Computed values

## orthorhombic CdMgS<sub>2</sub> in Pna2<sub>1</sub>
r2SCAN+rVV10 results
bulk modulus: 62 GPa